{"formula": "alpha-SrCN2", "sg": "No. 62", "xc": "r2SCAN", "DOS effective mass md* of the conduction band [m_e]": 0.68, "300 K effective density of conduction-band states NC [per cm³]": 1.4e+19, "energy separation between the two lowest conduction bands [eV]": 0.36, "mh [m_e]": 1.5, "density of states effective mass of holes [m_e]": 3.5, "effective density of states at the valence band edge at 300 K [per cm³]": 1.6e+20}
{"formula": "MgGeBr4", "sg": "No. 166", "xc": "r²SCAN+rVV10", "DOS effective mass md* of the conduction band [m_e]": 0.55, "300 K effective density of conduction-band states NC [per cm³]": 1e+19, "energy separation between the two lowest conduction bands [eV]": 0.92, "mh [m_e]": 1.9, "density of states effective mass of holes [m_e]": 7.4, "effective density of states at the valence band edge at 300 K [per cm³]": 5.1e+20}
{"formula": "Rb2PtAuO4", "sg": "Amm2", "xc": "r2SCAN", "DOS effective mass md* of the conduction band [m_e]": 13, "300 K effective density of conduction-band states NC [per cm³]": 1.2e+21, "spacing of the two lowest conduction bands in the spin channel of the CBM [eV]": 0.00, "mh [m_e]": 23, "density of states effective mass of holes [m_e]": 12, "effective density of states at the valence band edge at 300 K [per cm³]": 1e+21}
{"formula": "NaTmS2", "sg": "No. 166", "xc": "r2SCAN", "DOS effective mass md* of the conduction band [m_e]": 1.4, "300 K effective density of conduction-band states NC [per cm³]": 4.1e+19, "energy separation between the two lowest conduction bands [eV]": 2.77, "mh [m_e]": 0.92, "density of states effective mass of holes [m_e]": 1.9, "effective density of states at the valence band edge at 300 K [per cm³]": 6.3e+19}
{"formula": "TiCrRuAl", "sg": "No. 216", "xc": "r2SCAN", "DOS effective mass md* of the conduction band [m_e]": 2.9, "300 K effective density of conduction-band states NC [per cm³]": 1.3e+20, "spacing of the two lowest conduction bands in the spin channel of the CBM [eV]": 0.48, "energy separation to the opposite-spin conduction band minimum [eV]": 0.20, "mh [m_e]": 0.29, "density of states effective mass of holes [m_e]": 0.53}
{"formula": "Co3O2F4", "sg": "No. 14", "xc": "r²SCAN+U", "DOS effective mass md* of the conduction band [m_e]": 17, "300 K effective density of conduction-band states NC [per cm³]": 1.7e+21, "spacing of the two lowest conduction bands in the spin channel of the CBM [eV]": 0.03, "mh [m_e]": 11, "density of states effective mass of holes [m_e]": 15, "effective density of states at the valence band edge at 300 K [per cm³]": 1.4e+21}
{"formula": "LiSrRhF6", "sg": "P312", "xc": "r2SCAN", "DOS effective mass md* of the conduction band [m_e]": 17, "300 K effective density of conduction-band states NC [per cm³]": 1.7e+21, "energy separation between the two lowest conduction bands [eV]": 0.04, "mh [m_e]": 39, "density of states effective mass of holes [m_e]": 35, "effective density of states at the valence band edge at 300 K [per cm³]": 5.2e+21}
{"formula": "KVCl4", "sg": "No. 82", "xc": "r²SCAN+U+rVV10", "DOS effective mass md* of the conduction band [m_e]": 8.5, "300 K effective density of conduction-band states NC [per cm³]": 6.2e+20, "spacing of the two lowest conduction bands in the spin channel of the CBM [eV]": 0.00, "energy separation to the opposite-spin conduction band minimum [eV]": 0.83, "mh [m_e]": 7.1, "density of states effective mass of holes [m_e]": 6.9}
{"formula": "BaCeAgSeS2", "sg": "No. 63", "xc": "r²SCAN+rVV10", "DOS effective mass md* of the conduction band [m_e]": 1.3, "300 K effective density of conduction-band states NC [per cm³]": 3.7e+19, "spacing of the two lowest conduction bands in the spin channel of the CBM [eV]": 0.10, "density of states effective mass of holes [m_e]": 25, "effective density of states at the valence band edge at 300 K [per cm³]": 3.2e+21, "ΔE to next VB (same spin) [eV]": 1.29}
{"formula": "Na2BaThTe4", "sg": "No. 10", "xc": "r²SCAN+rVV10", "DOS effective mass md* of the conduction band [m_e]": 0.85, "300 K effective density of conduction-band states NC [per cm³]": 2e+19, "energy separation between the two lowest conduction bands [eV]": 0.77, "mh [m_e]": 1.2, "density of states effective mass of holes [m_e]": 3.8, "effective density of states at the valence band edge at 300 K [per cm³]": 1.9e+20}
{"formula": "Tl3Zn2NiF9", "sg": "No. 164", "xc": "r²SCAN+U", "DOS effective mass md* of the conduction band [m_e]": 2.8, "300 K effective density of conduction-band states NC [per cm³]": 1.2e+20, "spacing of the two lowest conduction bands in the spin channel of the CBM [eV]": 0.18, "mh [m_e]": 1.9, "density of states effective mass of holes [m_e]": 5.9, "effective density of states at the valence band edge at 300 K [per cm³]": 3.6e+20}
{"formula": "Sb(CH3)(N3)2", "sg": "No. 2", "xc": "r²SCAN+rVV10", "DOS effective mass md* of the conduction band [m_e]": 5.4, "300 K effective density of conduction-band states NC [per cm³]": 3.1e+20, "energy separation between the two lowest conduction bands [eV]": 0.20, "mh [m_e]": 2.1, "density of states effective mass of holes [m_e]": 3.6, "effective density of states at the valence band edge at 300 K [per cm³]": 1.7e+20}
{"formula": "Sr3Te4O11", "sg": "No. 2", "xc": "r2SCAN", "DOS effective mass md* of the conduction band [m_e]": 3.0, "300 K effective density of conduction-band states NC [per cm³]": 1.3e+20, "energy separation between the two lowest conduction bands [eV]": 0.16, "mh [m_e]": 6.0, "density of states effective mass of holes [m_e]": 7.8, "effective density of states at the valence band edge at 300 K [per cm³]": 5.5e+20}
{"formula": "YbYV2O8", "sg": "No. 119", "xc": "r2SCAN", "DOS effective mass md* of the conduction band [m_e]": 29, "300 K effective density of conduction-band states NC [per cm³]": 3.9e+21, "spacing of the two lowest conduction bands in the spin channel of the CBM [eV]": 2.25, "mh [m_e]": 31, "density of states effective mass of holes [m_e]": 17, "effective density of states at the valence band edge at 300 K [per cm³]": 1.7e+21}
{"formula": "Cs2SbCl4F2", "sg": "No. 2", "xc": "r²SCAN+rVV10", "DOS effective mass md* of the conduction band [m_e]": 9.4, "300 K effective density of conduction-band states NC [per cm³]": 7.3e+20, "spacing of the two lowest conduction bands in the spin channel of the CBM [eV]": 3.26, "mh [m_e]": 5.9, "density of states effective mass of holes [m_e]": 9.8, "effective density of states at the valence band edge at 300 K [per cm³]": 7.7e+20}
{"formula": "Sr6Rh5O15", "sg": "No. 155", "xc": "r2SCAN", "DOS effective mass md* of the conduction band [m_e]": 11, "300 K effective density of conduction-band states NC [per cm³]": 9.2e+20, "spacing of the two lowest conduction bands in the spin channel of the CBM [eV]": 0.00, "mh [m_e]": 7.0, "density of states effective mass of holes [m_e]": 5.1, "effective density of states at the valence band edge at 300 K [per cm³]": 2.9e+20}
{"formula": "CaCl2·H2O", "sg": "Pnma", "xc": "r²SCAN+rVV10", "DOS effective mass md* of the conduction band [m_e]": 0.94, "300 K effective density of conduction-band states NC [per cm³]": 2.3e+19, "energy separation between the two lowest conduction bands [eV]": 0.20, "mh [m_e]": 2.1, "density of states effective mass of holes [m_e]": 2.7, "effective density of states at the valence band edge at 300 K [per cm³]": 1.1e+20}
{"formula": "Mg3CoO4", "sg": "No. 65", "xc": "r²SCAN+U", "DOS effective mass md* of the conduction band [m_e]": 14, "300 K effective density of conduction-band states NC [per cm³]": 1.3e+21, "spacing of the two lowest conduction bands in the spin channel of the CBM [eV]": 0.94, "mh [m_e]": 5.2, "density of states effective mass of holes [m_e]": 11, "effective density of states at the valence band edge at 300 K [per cm³]": 8.6e+20}
{"formula": "RbHgGaF6", "sg": "No. 149", "xc": "r2SCAN", "DOS effective mass md* of the conduction band [m_e]": 0.81, "300 K effective density of conduction-band states NC [per cm³]": 1.8e+19, "energy separation between the two lowest conduction bands [eV]": 4.41, "mh [m_e]": 24, "density of states effective mass of holes [m_e]": 25, "effective density of states at the valence band edge at 300 K [per cm³]": 3.1e+21}
{"formula": "Sr2AgCuSe2F2", "sg": "No. 115", "xc": "r2SCAN", "DOS effective mass md* of the conduction band [m_e]": 0.30, "300 K effective density of conduction-band states NC [per cm³]": 4.2e+18, "energy separation between the two lowest conduction bands [eV]": 1.59, "mh [m_e]": 1.1, "density of states effective mass of holes [m_e]": 4.0, "effective density of states at the valence band edge at 300 K [per cm³]": 2e+20}
{"formula": "ordered Na0.25Li0.75VO3", "sg": "No. 5", "xc": "r2SCAN", "DOS effective mass md* of the conduction band [m_e]": 15, "300 K effective density of conduction-band states NC [per cm³]": 1.5e+21, "energy separation between the two lowest conduction bands [eV]": 0.01, "mh [m_e]": 5.2, "density of states effective mass of holes [m_e]": 6.5, "effective density of states at the valence band edge at 300 K [per cm³]": 4.2e+20}
{"formula": "Cu2C5NH4SBr", "sg": "Pc", "xc": "r2SCAN", "DOS effective mass md* of the conduction band [m_e]": 2.4, "300 K effective density of conduction-band states NC [per cm³]": 9.6e+19, "energy separation between the two lowest conduction bands [eV]": 0.06, "mh [m_e]": 1.2, "density of states effective mass of holes [m_e]": 2.5, "effective density of states at the valence band edge at 300 K [per cm³]": 1e+20}
{"formula": "PdPtF6", "sg": "P21/c", "xc": "r2SCAN", "DOS effective mass md* of the conduction band [m_e]": 4.4, "300 K effective density of conduction-band states NC [per cm³]": 2.3e+20, "spacing of the two lowest conduction bands in the spin channel of the CBM [eV]": 0.00, "energy separation to the opposite-spin conduction band minimum [eV]": 0.90, "mh [m_e]": 3.6, "density of states effective mass of holes [m_e]": 2.2}
{"formula": "C5H12F5N2P", "sg": "No. 9", "xc": "r²SCAN+rVV10", "DOS effective mass md* of the conduction band [m_e]": 8.3, "300 K effective density of conduction-band states NC [per cm³]": 6e+20, "energy separation between the two lowest conduction bands [eV]": 0.05, "mh [m_e]": 7.3, "density of states effective mass of holes [m_e]": 6.4, "effective density of states at the valence band edge at 300 K [per cm³]": 4e+20}
{"formula": "NdSmO2(O2)", "sg": "No. 8", "xc": "r2SCAN", "DOS effective mass md* of the conduction band [m_e]": 1.8, "300 K effective density of conduction-band states NC [per cm³]": 6.2e+19, "energy separation between the two lowest conduction bands [eV]": 0.55, "mh [m_e]": 1.5, "density of states effective mass of holes [m_e]": 3.2, "effective density of states at the valence band edge at 300 K [per cm³]": 1.4e+20}
{"formula": "Na2AuBi", "sg": "No. 63", "xc": "r²SCAN+rVV10", "DOS effective mass md* of the conduction band [m_e]": 0.59, "300 K effective density of conduction-band states NC [per cm³]": 1.1e+19, "energy separation between the two lowest conduction bands [eV]": 0.05, "mh [m_e]": 0.24, "density of states effective mass of holes [m_e]": 1.4, "effective density of states at the valence band edge at 300 K [per cm³]": 4.1e+19}
{"formula": "Ag3CuSe2", "sg": "No. 72", "xc": "r2SCAN", "DOS effective mass md* of the conduction band [m_e]": 0.28, "300 K effective density of conduction-band states NC [per cm³]": 3.7e+18, "energy separation between the two lowest conduction bands [eV]": 0.82, "mh [m_e]": 1.0, "density of states effective mass of holes [m_e]": 2.3, "effective density of states at the valence band edge at 300 K [per cm³]": 8.5e+19}
{"formula": "C7H7BrO", "sg": "No. 4", "xc": "r²SCAN+rVV10", "DOS effective mass md* of the conduction band [m_e]": 1.7, "300 K effective density of conduction-band states NC [per cm³]": 5.6e+19, "energy separation between the two lowest conduction bands [eV]": 0.12, "mh [m_e]": 2.9, "density of states effective mass of holes [m_e]": 7.1, "effective density of states at the valence band edge at 300 K [per cm³]": 4.7e+20}
{"formula": "KCN", "sg": "No. 9", "xc": "r2SCAN", "DOS effective mass md* of the conduction band [m_e]": 1.0, "300 K effective density of conduction-band states NC [per cm³]": 2.6e+19, "energy separation between the two lowest conduction bands [eV]": 1.25, "mh [m_e]": 12, "density of states effective mass of holes [m_e]": 21, "effective density of states at the valence band edge at 300 K [per cm³]": 2.3e+21}
{"formula": "RbTi2Cl6", "sg": "No. 12", "xc": "r²SCAN+U+rVV10", "DOS effective mass md* of the conduction band [m_e]": 3.6, "300 K effective density of conduction-band states NC [per cm³]": 1.7e+20, "spacing of the two lowest conduction bands in the spin channel of the CBM [eV]": 0.76, "energy separation to the opposite-spin conduction band minimum [eV]": 1.55, "mh [m_e]": 6.3, "density of states effective mass of holes [m_e]": 9.1}
{"formula": "Ca3Fe2O5Br2", "sg": "No. 139", "xc": "r²SCAN+U+rVV10", "DOS effective mass md* of the conduction band [m_e]": 28, "300 K effective density of conduction-band states NC [per cm³]": 3.7e+21, "spacing of the two lowest conduction bands in the spin channel of the CBM [eV]": 0.00, "mh [m_e]": 1.1, "density of states effective mass of holes [m_e]": 4.1, "effective density of states at the valence band edge at 300 K [per cm³]": 2.1e+20}
{"formula": "CaMg(PO4)F", "sg": "No. 15", "xc": "r2SCAN", "DOS effective mass md* of the conduction band [m_e]": 0.51, "300 K effective density of conduction-band states NC [per cm³]": 9.2e+18, "energy separation between the two lowest conduction bands [eV]": 0.92, "mh [m_e]": 7.0, "density of states effective mass of holes [m_e]": 13, "effective density of states at the valence band edge at 300 K [per cm³]": 1.1e+21}